{"formula": "Mo", "sg": "Im-3m", "case": "exchange of a solute Sn atom with a neighboring Mo vacancy, migration path of 2.73 Å, initial-to-final site vector (0.5, 0.5, 0.5) in crystal coordinates", "xc": "RPBE", "remark": "not checked against measurements", "energy barrier [eV]": 0.45}